With HSE06 hybrid DFT, we obtain for Cr incorporated on the Hf sublattice (Cr_Hf) in monoclinic HfO2 (charge +1, spin 1/2, about C1 symmetry, nucleus: O with 1 Cr at 1.64 Å and 2 Hf at 2.40 to 2.52 Å, 1.64 Å from the atom with the most spin) an isotropic hyperfine parameter a for ¹⁷O of 14.8 MHz, an axial component of the ¹⁷O hyperfine tensor, (A∥ − A_iso)/2 of -8.66 MHz, a ¹⁷O quadrupolar coupling constant C_Q of 1.21 MHz, an asymmetry parameter η of 0.73, a spin-up minus spin-down electron count in the atom's Voronoi cell of -0.171 electrons and a spin-up minus spin-down s occupation in the atom's PAW sphere of -0.003 electrons.
With PBEsol on HSE06 geometries, we obtain for Y incorporated on the Si sublattice (Y_Si) in α-quartz SiO2 (charge +1, spin 1, about C1 symmetry, nucleus: O with 2 Si at 1.61 Å, 2.6 Å from the atom with the most spin) (remark: a lower, rearranged state exists) an isotropic hyperfine parameter a for ¹⁷O of -7.28 MHz, an axial component of the ¹⁷O hyperfine tensor, (A∥ − A_iso)/2 of -3.46 MHz, a ¹⁷O quadrupolar coupling constant C_Q of -4.95 MHz and a spin-up minus spin-down electron count in the atom's Voronoi cell of 0.043 electrons.